Simulation summary

ditungsten nitride (W$_2$N) in I4$_1$/amd, random substitution of nitrogen by hydrogen, 3.1 defects per 100 lattice sites, i.e. 9% of the N sublattice | PBEsol | typical d$_{NN}$(H–H) 4.78 Å | typical distance d(H–N) to the closest N atom 2.92 Å | typical distance d(H–W) to the closest W atom 1.98 Å | typical d$_{NN}$(N–N) 2.84 Å | typical distance d(N–W) to the closest W atom 2.10 Å | typical d$_{NN}$(W–W) 2.73 Å